Computed values

When monoclinic TiNb4C4 (space group C2/m, monoclinic) is calculated with r2SCAN, the volume per atom is 12.1 A^3/atom.
When Ge on As's site in Cd2SnSiAs4 (space group I-4) is calculated with r2SCAN+rVV10, against HSE06's band edges, the deepest defect level measured from the nearest band edge is 0.42 eV, the acceptor ionisation energy (E_A − E_V) is 0.42 eV, the defect capture barrier E_b (classical) is 0.21 eV and the acceptor-related emission peak energy is 0.35 eV.
When CuCr2O4 (space group I41/amd) is calculated with HSE06, the computed band gap is 2.21 eV.
In the lab, TiSi2 (Fddd) shows a work function of 4 eV (approximate mid-value of reported values). We ran PBEsol on the (11-20) C40 TiSi2 surface and found that its E_vac − E_F is 3.85 eV.
We ran r2SCAN+rVV10 on the (100) tetragonal Pb18PdTiO22 surface (space group I4, tetragonal) and found that its surface energy γ is 0.67 J/m2.
We ran r2SCAN+D4 on monoclinic Bi3SbS6 (space group P2_1/m, monoclinic) and found that its formation enthalpy is -0.42 eV per atom.
When hexagonal Bi2Si3O9 (space group P6_3/m, hexagonal) is calculated with G0W0 with spin-orbit coupling, the computed band gap is 5.83 eV.
We ran RPBE on the (001) surface of CaZrMn4Si4 (space group P4/mmm) and found that its RPBE ΔE_ads(*H) is -0.36 eV, its RPBE ΔE_ads(*N) is 0.04 eV and its hydrogen adsorption energy minus nitrogen adsorption energy calculated with the RPBE functional is -0.396 eV.
We ran r2SCAN on Y2MgSe4 (space group Fd-3m) and found that its density is 4.37 g/cm^3, its signed distance to the hull of all other phases (positive above) is 2 meV atom⁻¹ and its atomization energy per atom is 4.85 eV per atom.
We ran HSE06+D3 on tetragonal Sn4S5 (space group I4/m, tetragonal) and found that its formation enthalpy is -0.40 eV per atom.
When rhombohedral KZn4Sb3O12 (space group R3, rhombohedral) is calculated with r2SCAN, the computed band gap is 2.50 eV.
We ran r2SCAN on Pd6CuTe (space group C2/m) and found that its volume per atom is 15.4 A^3/atom.
We ran r2SCAN+U on Li4FeNbW2O12 (space group P1) and found that its B_0 is 121 GPa.
We ran r2SCAN on tetragonal Pd4Au4In (space group I4/mmm, tetragonal) and found that its density is 14.84 g/cm^3, its signed distance to the hull of all other phases (positive above) is 19 meV atom⁻¹, its atomization energy per atom is 3.87 eV per atom and its density of states at the Fermi energy is 0.36 per eV per atom.
We ran an estimate of the branch point (r2SCAN) on tetragonal Ca2BeN2 (space group I4/mmm, tetragonal) and found that its E_BP − E_VBM is 0.85 eV.
We ran r2SCAN on the (0001) rhombohedral Mg3Ag2 surface (space group R-3m, rhombohedral) and found that its surface energy γ is 0.95 J/m2.
We ran r2SCAN on monoclinic Cu2ZnSiTe3S (space group Cm, monoclinic) and found that its shear modulus is 30 GPa and its modulus of elasticity is 77 GPa.
When the (012) surface of Nb12InSn3 (space group Pmmm) is calculated with PBEsol, the surface energy γ is 2.22 J/m2.
When tetragonal Y4AsS3 (space group I4/mmm, tetragonal) is calculated with r2SCAN, the elongation of the Wulff polyhedron is 1, the flatness of the equilibrium crystal habit is 1.02, the area-weighted mean surface energy from the Wulff construction is 0.694 J/m2, the formation energy at a particle size of 5 nm is -2.030 eV per atom and the degree of sphericity of the equilibrium crystal habit is 0.81.
We ran r2SCAN on the (105) tetragonal Ta5Be2As surface (space group I4/mcm, tetragonal) and found that its surface energy γ is 2.59 J/m2.
When monoclinic BiScSe3 (space group P2_1/m, monoclinic) is calculated with HSE06, the computed smallest direct band-gap energy E_g,dir is 1.84 eV and the computed SOC-corrected band gap is 0.91 eV.
When monoclinic Mg2CdTe3 (space group Cc, monoclinic) (start: r²SCAN) is calculated with GW (G0W0@r2SCAN), the computed band gap is 3.23 eV.
We ran derived from HSE06, and from the study of doping limits (r2SCAN+rVV10, against HSE06's band edges) on monoclinic CdSnAsP (space group Cc, monoclinic) and found that its energy span from the hole-doping limit to the electron-doping limit is 1.23 eV.
When tetragonal Nb2FeB2 (space group P4/mbm, tetragonal) is calculated with r2SCAN, the total magnetic moment per atom is 0.00 Bohr magnetons per atom.